First-principles data

At the r²SCAN+rVV10 level, La-doped tetragonal (P42/nmc) Hf0.5Zr0.5O2 with La on 6.25% of cation sites and compensating vacancies on 1.56% of O sites (clamped to the polar phase's (001) plane at -3% biaxial strain, in its own lowest orientation, one quasi-random Hf15Zr15La2O63 cell) (remark: the tetragonal cell is distorted, and is tetragonal only on average) shows an ECN of O of 3.3 and a mean interatomic distance from O to its bonded neighbors of 2.129 Å. At the r²SCAN ΔSCF on r²SCAN+rVV10 geometries level, a surface O atom (bonded to H and 2 Al, and to C of the adsorbate; donating 2 H bonds to O; 0.1 Å above the adsorbate-free surface's top heavy atom) beside intact adsorbed CF2 on hydroxylated alpha-phase Al2O3 (0001) with 15.3 × 10¹⁴ bridging OH groups per cm² (coverage 0.73 per nm²) (remark: its lab check passed, but had no case like this) shows a BE(O 1s) relative to E_vac of the surface prior to adsorption (single-line experimental calibration) of 537.17 eV, an O 1s BE shift from the substrate signal of 2.93 eV, an O 1s CLS in the initial-state approximation, relative to the substrate peak of 2.61 eV and a relaxation contribution to the O 1s chemical shift with respect to the substrate peak of 0.32 eV. At the r²SCAN+rVV10 level, a gain peak (mostly the rock of CH3 bonded to N; the higher in wavenumber of 2 such) in the infrared difference spectrum (after less before, reacting groups only, field normal to the surface, 20 cm-1 line width) of the step O-H* + SiMe2(NMe2)2 → O-SiMe(NMe2)2* + CH4 on α-cristobalite SiO2(101) with a single-silanol density of 4.9 nm⁻² (1.6 nm² cell) (remark: such values missed their lab check in r2SCAN+rVV10; the product may have lower forms) shows a harmonic vibrational wavenumber ν̃ of 1326 1/cm. According to r²SCAN on HSE06 geometries, a Cu_Si center in Si2N2O (space group Cmc21) (charge -1, spin 1, about C1 symmetry, nucleus: Si with 1 O at 1.59 Å and 3 N at 1.74 Å, 3.06 Å from the atom with the most spin) has a site spin magnetisation (Voronoi-cell integration) of 0.006 electrons. According to r²SCAN+rVV10, AlCl3/diamond(100)-(2×1) with one H on every dimer atom (coverage 0.99 per nm², intact) (remark: not checked against measurements) has an adsorption energy per half Al2Cl6 molecule consumed, free Al2Cl6 as reference of 0.25 eV. At the PBE0-D3(BJ) level, the gas-phase reaction cyclo[CH(SiI3)CHCHCHCH] → cyclo[C(SiI2)CHCHCHCH] + HI (remark: the same calculation in ωB97M-V missed its lab check on main-group barriers; the saddle lies below the separated products) shows an enthalpy of activation at 298 K for a single step of 256.3 kJ/mol and an Eyring activation entropy at 298 K and 1 bar (single step) of 7 J/(mol K). At the ωB97M(2)//PBE0-D3(BJ) level, the gas-phase reaction Ga(tBu)3 + NH3 → Ga(tBu)2(NH2) + isobutane (remark: not checked against measurements) shows an enthalpy change of the reaction at 298 K of -89.8 kJ/mol. According to r2SCAN, a W_Al center in zinc blende AlP (space group F-43m) (remark: this charge state isn't settled) has a Bader charge on W for defect charge state q = 0 of 1.04 e and a Bader charge on W for defect charge state q = -1 of 0.88 e. According to DD-r²SCAN, interstitial Co in monoclinic HfO2 (space group P21/c) (net spin 0 μB at charge -1 and 1 μB at charge -2) (remark: one charge is never the lowest (negative U); the host also self-traps holes; such values missed their lab check) has a vertical emission energy for radiative capture of a hole by the defect in charge state -2 of 3.98 eV. At the rev-vdW-DF2 level, NO adsorbed on Mo(321) (remark: this method missed its lab check on binding energies; some starts fell apart, so it may be short-lived) shows an adsorption Gibbs free energy ΔG_ads(T, p) at T = 200 °C and p = 10 Pa, harmonic approximation of -2.38 eV, an adsorption Gibbs free energy ΔG_ads(T, p) at T = 300 °C and p = 10 Pa, harmonic approximation of -2.13 eV and an adsorption Gibbs free energy ΔG_ads(T, p) at T = 400 °C and p = 10 Pa, harmonic approximation of -1.87 eV. At the rev-vdW-DF2 level, Pt in place of one Si atom 2.7 Å below the Si-terminated hexagonal MoSi2(10-11) surface (remark: this method missed its lab check on pure metals) shows a substitution energy E_sub (Pt on the Si site, elemental solid reference states) of 0.87 eV and a segregation energy relative to the equivalent site 4.5 Å below the surface (negative if this site is favored) of -0.38 eV. At the r2SCAN level, the substitutional In-Pd pair (both on Ag sites) in Ag (space group Fm-3m) (108-site supercell) (remark: not checked against measurements; only an order of magnitude, with no vibrational entropy) shows a base-10 logarithm of the mass-action constant for pair formation at 100 °C (dilute solution, concentrations per host atom) of 2.6 and a base-10 logarithm of the mass-action constant for pair formation at 400 °C (dilute solution, concentrations per host atom) of 1.9.